Computed values

compound & space group & system & functional & remark & result \\
\hline
tetragonal ordered Ga$_{0.5}$Al$_{0.5}$Sb & #115 & Al-site Mo, ordered phase of the alloy & r2SCAN+rVV10 & this charge state isn't settled & Bader charge of the Mo atom in charge state 0 0.56 e \\
reaction Al(CH3CH(CH2)CH3)2(MeCp)* → Al(CH3CH(CH2)CH3)(MeCp)* + CH3CH(CH2)CH3* on Al-terminated D023-ZrAl3(110) & - & - & harmonic transition-state theory on r2SCAN+rVV10//rev-vdW-DF2 & the same calculation in rev-vdW-DF2 missed its lab check on barriers & base-10 logarithm of the forward reaction rate constant in s⁻¹ at 200 °C 12.0; base-10 logarithm of the forward reaction rate constant in s⁻¹ at 300 °C 12.1; base-10 logarithm of the forward reaction rate constant in s⁻¹ at 400 °C 12.2; log10 of the reverse rate constant in s⁻¹ at 300 °C, per site at unit coverages 6.1; log₁₀ of the surface reaction probability per collision from the gas phase at 300 °C 0.0 \\
formation of solid molybdenum from MoCl$_{5}$(g) and 5/8 Si$_{2}$H$_{6}$(g) with release of 5/4 SiCl$_{4}$(g) and 15/8 H$_{2}$(g) & - & - & RPBE//rev-vdW-DF2 & this method missed its lab check, putting depositions too far uphill & reaction energy from total electronic energies -3.02 eV; thermodynamic driving force as ΔG of reaction at 200 °C, each gas at 1 bar -3.66 eV; thermodynamic driving force as ΔG of reaction at 300 °C, each gas at 1 bar -3.78 eV; thermodynamic driving force as ΔG of reaction at 400 °C, each gas at 1 bar -3.90 eV \\
•As≡Ga3 dangling bond with the As replaced by O, near the interface of HfO$_{2}$ on GaAs(110) & - & 1.1-Å depth in GaAs relative to interface 2, where the lower (110) face of GaAs meets HfO$_{2}$ & TASK & one site in one model; the defect moves or rebonds away from this site; includes a wider rearrangement of the stack; the same calculation in HSE06 missed its lab check & E$_{t}$ − E$_{v}$ (0/-2), GaAs 0.44 eV \\
(111) face of bare nickel & - & ordered monolayer of the phosphonic acid C10H6F17O3P (R-PO(OH)2 → RPO3H* + ½ H2, R = 1H,1H,2H,2H-perfluorodecyl), 3.21 molecules/nm², 1 per cell & BEEF-vdW on rev-vdW-DF2 geometries & this kind of calculation missed its lab check; such changes were mostly too negative & work function shift relative to the uncoated surface 0.37 eV \\
P-substituted zinc blende AlN (8.33% of anion sites) & - & Al$_{48}$P$_{4}$N$_{44}$ supercell, cell shape and volume relaxed to zero stress & HSE06 on r2SCAN+rVV10 geometries & this method missed its lab check & theoretical bandgap (counting any defect levels) 2.50 eV \\
amorphous ternary oxide containing indium and zinc in a mole ratio of 1 to 2 & - & Zn atom (neighbours O at 1.95, 1.96, 1.98 and 1.99 Å; nearest metal Zn at 2.81 Å; 2.31 Å from the defect) at interstitial H (charge +1; as a hydroxyl; nearest metals Zn at 2.3 Å, Zn at 2.4 Å, Zn at 2.6 Å, Zn at 2.6 Å and Zn at 2.6 Å) & r2SCAN & not checked against measurements; a learned potential made the glass; without the cell's charged background, about 0.2 eV higher per unit of positive charge; with the core hole its sign may differ & initial-state Zn 1s binding energy relative to the average for zinc in the defect-free film 0.52 eV; defect-induced initial-state shift in the Zn 1s binding energy of the same atom 0.35 eV \\
diamond-cubic Ge & - & Na on a lattice site, charge state -3, off-site Na (interstitial–vacancy-like), free-carrier scattering neglected, defect concentration 1×10²⁰ cm⁻³ & r2SCAN + T-matrix and Boltzmann transport & this method missed its lab check on dopants that give free carriers; rough, as an atom is too loosely held to be harmonic & average rate of phonon scattering by defects at 0.5 THz 0.25 ns⁻¹; average rate of phonon scattering by defects at 1 THz 5.4 ns⁻¹; average rate of phonon scattering by defects at 1.5 THz 70 ns⁻¹; average rate of phonon scattering by defects at 2 THz 140 ns⁻¹; average rate of phonon scattering by defects at 3 THz 97 ns⁻¹; average rate of phonon scattering by defects at 4 THz 82 ns⁻¹ \\